Simulation summary

rev-vdW-DF2 run on reaction of adsorbed H2O2 with adsorbed Cl to give adsorbed OOH and adsorbed HCl on Rh(111) pre-covered with 6.0 Cl atoms per nm², in-plane cell area 1.01 nm² (remark: this method missed its lab check on clean surfaces' barriers; an adsorbed state may be short-lived; only an estimate, as no saddle converged; the top lies below the separated reactants or products) finished: activation barrier from the separately adsorbed reactants = 0.89 eV, reverse activation barrier from the separately adsorbed products = -0.07 eV
PBEsol ΔSCF on HSE06 geometries run on heterostructure of SiO2 on 4H-SiC with (11-20) substrate orientation, added Si atom (bonded to 4 Si at 2.15 to 2.17 Å; 3.7 Å into the 4H-SiC from the interface) at Si on C's site (charge 0; 3.7 Å into the 4H-SiC from the interface) in a stack (remark: atoms' shifts narrowly missed their lab check; one small model of the interface; the frozen core made Si's shifts 12% too large in test molecules) finished: core-level Si 2p binding-energy shift (relative to the mean line inside the 4H-SiC without the defect) = -2.75 eV, initial-state part of the Si 2p shift (relative to the mean line inside the 4H-SiC without the defect) = -2.43 eV, final-state (screening) part of the Si 2p shift (relative to the mean line inside the 4H-SiC without the defect) = -0.32 eV
PBEsol on HSE06 geometries run on wurtzite aluminum nitride, Sc-C pair (Sc_Al–C_N), charge 0, spin 1/2, about C3v symmetry, nucleus: Sc with 3 N at 2.04 to 2.05 Å and 1 C at 2.12 Å, part of the defect, 2.12 Å from the atom with the most spin finished: net spin on the atom (in its Voronoi cell) = 0.133 electrons
optB88-vdW//rev-vdW-DF2 run on SiH3Cl* → SiH3* + Cl* on tetragonal MoSi2(112), Si-terminated, 1.8 C6H6 nm⁻² precoverage, in-plane cell area 1.65 nm² (remark: the same calculation in rev-vdW-DF2 missed its lab check on clean surfaces' barriers; the clean surface's cell may differ in width) finished: energy of the transition state less that on the clean surface, both relative to the gas = 0.15 eV
ωB97M-V with measured sublimation enthalpies run on reaction 3 WOF4(g) + 3/4 (CH3)3CNH2(g) → W(s) + 2 WF6(g) + 3 CO(g) + 33/8 H2(g) + 3/8 N2(g) (remark: this method missed its lab check) finished: reaction enthalpy at 298 K = 5.37 eV
HSE06 ΔSCF on r2SCAN+rVV10 geometries run on hydroxylated MgO(111), with 13.1 bridging OH per nm², O atom (in C5H5MgO3; bonded to C and O; one of 2 alike) of the adsorbed product of the step O-Mg(C5H5)* + O3 → O-Mg(C5H5O3)* (earlier: MgCp2 binds at O-H and loses Cp as CpH), coverage 1.09 per nm² (remark: its lab check passed, but had no case like this; the product may have lower forms; less sure, as electrons probably drifted into a level that the hole pulls down) finished: core-level O 1s binding energy (from the vacuum level of the adsorbate-free surface, calibrated to one measured line) = 536.33 eV, core-level O 1s binding-energy shift (relative to the substrate's own line) = 4.24 eV
RPBE//r2SCAN+rVV10 run on β-Si3N4(0001) with 6.0 NH2 and 6.0 NH per nm², etch step (*N)2(*NH)SiBr + HF(g) → (*N)2(*NH)SiF + HBr(g) (HF replacing Br), 1.50 nm² cell (remark: r2SCAN+rVV10 missed its lab check on barriers) finished: activation barrier (from the adsorbed state) = 1.34 eV
HSE06 hybrid DFT run on monoclinic HfO2 (P21/c), In on Hf's site next to Zr on Hf's site, charge +1, spin 1, about C1 symmetry, nucleus: O with 2 Hf at 2.07 to 2.10 Å and 1 In at 2.08 Å, 2.77 Å from the atom with the most spin finished: isotropic ¹⁷O hyperfine coupling a = -6.84 MHz, axial ¹⁷O hyperfine coupling b (A∥ = a + 2b) = 3.14 MHz, quadrupole coupling eQVzz/h of ¹⁷O = -2.87 MHz, field-gradient asymmetry η = 0.53, net spin on the atom (in its Voronoi cell) = 0.069 electrons, net s spin on the atom (in its PAW sphere) = 0.002 electrons